We ran DFT (r2SCAN) on the yttrium iron germanide YFe2Ge2 (I4/mmm) and found that its highest magnetic moment on any atom is 2.76 μB, its magnetic polarization J is 0.74 T, its magnitude of the spin polarisation P at the Fermi energy is 4 % and its ferromagnetic stabilization energy relative to the lowest competing magnetic order is 32 meV per magnetic atom.
We ran DFT (r2SCAN) on Ca3FeRhO6 (R-3c) and found that its highest magnetic moment on any atom is 3.84 μB, its magnetic polarization J is 0.00 T and its ferromagnetic stabilization energy relative to the lowest competing magnetic order is -2 meV per magnetic atom.
We ran DFT (r2SCAN) on intermetallic FeIr3 (Pm-3m) and found that its highest magnetic moment on any atom is 3.21 μB, its magnetic polarization J is 0.00 T, its magnitude of the spin polarisation P at the Fermi energy is 0.00 % and its ferromagnetic stabilization energy relative to the lowest competing magnetic order is -53 meV per magnetic atom.
When CrSeBr (Pmmn) is calculated with r²SCAN+rVV10 (remark: the magnetic order is undecided), the highest magnetic moment on any atom is 2.91 μB, the magnetic polarization J is 0.49 T and the ferromagnetic stabilization energy relative to the lowest competing magnetic order is 0.0 meV per magnetic atom.